Computed values

| compound | system | method | remark | total energy referenced to the bulk P42/mnm rutile phase and isolated NH3 molecules (T = 0 K) [meV per cation] |
|---|---|---|---|---|
| unsupported ultrathin film of rutile-phase TiO2 (P42/mnm) consisting of 4 cation planes parallel to (110) | 2×1 in-plane cell, uptake of 2 NH3 per face per 38 Å² | one-shot HSE06 on r2SCAN+rVV10 orbitals and geometries | not checked against measurements; these methods wrongly put other TiO2 phases below rutile | -2.9 |